Al₃Zn₂Y₃ (Cmcm, no. 63) was studied in r²SCAN, where its 11 component of the elastic stiffness tensor in Voigt notation equals 137 GPa, its 12 component of the elastic stiffness tensor in Voigt notation equals 44.1 GPa, its 13 component of the elastic stiffness tensor in Voigt notation equals 48.1 GPa, its 22 component of the elastic stiffness tensor in Voigt notation equals 140 GPa, its 23 component of the elastic stiffness tensor in Voigt notation equals 36.2 GPa and its 33 component of the elastic stiffness tensor in Voigt notation equals 135 GPa.

Within r2SCAN+rVV10, ScCuTe₂ (P3m1, no. 156) is found to have a valence-band hole effective mass within the ab plane of 0.70 m_e and a hole effective mass along the c axis of 0.19 m_e.

Within r²SCAN, CuNi₅Sc₆ (Cmmm, no. 65) is found to have a 44 component of the elastic stiffness tensor in Voigt notation of 49.7 GPa, a 55 component of the elastic stiffness tensor in Voigt notation of 49.6 GPa and a 66 component of the elastic stiffness tensor in Voigt notation of 44.5 GPa.

Within r²SCAN, PdGeTe (P213) is found to have a N(EF) with SOC of 0.22 per eV per atom.